Computed values

GGA-PBEsol predicts that ordered AlTa0.5Nb0.5O4 (Cm) (uniaxially strained by -3% along [010]) has a ΔE vs. the undeformed cell of 10.25 meV atom⁻¹ and a longitudinal stress in uniaxial tension (+) or compression (−) of -9.031 GPa. RPBE predicts that intermetallic BaIn2 (P4/nmm) (uniaxially strained by -4.5% along [110]) (remark: doubtful) has a ΔE vs. the undeformed cell of 10.00 meV atom⁻¹. MACE-MPA-0 (machine-learned potential) predicts that lead aluminum hafnium oxide (PbAl2HfO6) (Imm2) ((010) biaxial strain, ε = -3%) has a ΔE vs. the undeformed cell of 18.69 meV atom⁻¹ and a mean in-plane stress σ∥ (positive = tensile) of -9.219 GPa. rigid-ion Morse (force field) gives barium titanium tin oxide (Ba2TiSnO6) (P4/mmm) ((001) biaxial strain, ε = -1.5%) a ΔE vs. the undeformed cell of 5.166 meV atom⁻¹ and a mean in-plane stress σ∥ (positive = tensile) of -4.236 GPa. GGA-PBE predicts that NaCl-type CsI ((111) biaxial strain, ε = +3%) has a ΔE vs. the undeformed cell of 3.512 meV atom⁻¹ and a mean in-plane stress σ∥ (positive = tensile) of 0.302 GPa. PBEsol+D3 predicts that ordered Mg0.5Zn0.5O (P3m1) ((11-20) biaxial strain, ε = +1.5%) has a ΔE vs. the undeformed cell of 2.299 meV atom⁻¹ and a mean in-plane stress σ∥ (positive = tensile) of 2.249 GPa. vdW-DF-C09 gives ordered Zr0.5Ti0.5S1.5Se0.5 (P3m1) (+3.6% [1-100]/[0001] shear strain) a ΔE vs. the undeformed cell of 1.633 meV atom⁻¹ and a τ_shear of 0.726 GPa. PBE+D3(BJ) predicts that ordered WS1.5Se0.5 (Cm) (+2% equibiaxial strain in (100), other strain components zero) has a ΔE vs. the undeformed cell of 11.99 meV atom⁻¹ and a mean in-plane stress σ∥ (positive = tensile) of 5.345 GPa.